DFT results

HSE06 with spin-orbit coupling run on Ga2Se2S (Imm2) finished: bandgap calculated using HSE06 with SOC = 2.25 eV
HSE06 with spin-orbit coupling run on TaBr4Cl (P-1) finished: bandgap calculated using HSE06 with SOC = 2.94 eV, E_inv (HSE06, negative for inverted bands) = 3.09 eV, topological gap (HSE06) = 0.00 eV
HSE06 with spin-orbit coupling run on SrSn3Se4 (R-3m) finished: bandgap calculated using HSE06 with SOC = 0.42 eV, E_inv (HSE06, negative for inverted bands) = 0.42 eV, topological gap (HSE06) = 0.00 eV
HSE06 with spin-orbit coupling run on laitakarite (Bi4Se3) (R-3m) finished: bandgap calculated using HSE06 with SOC = 0.00 eV, topological gap (HSE06) = 0.00 eV
HSE06 with spin-orbit coupling run on Bi8Te3 (R-3m) finished: bandgap calculated using HSE06 with SOC = 0.00 eV, E_inv (HSE06, negative for inverted bands) = -0.88 eV
HSE06 with spin-orbit coupling run on ordered GaSb0.875As0.125 (F-43m) finished: bandgap calculated using HSE06 with SOC = 0.09 eV, E_inv (HSE06, negative for inverted bands) = 0.09 eV
HSE06 with spin-orbit coupling run on CaNb2N3 (P63/mcm) finished: bandgap calculated using HSE06 with SOC = 0.00 eV, E_inv (HSE06, negative for inverted bands) = -0.58 eV
HSE06 with spin-orbit coupling, spins along c run on BiMoO4 (Cmcm) finished: bandgap calculated using HSE06 with SOC = 0.00 eV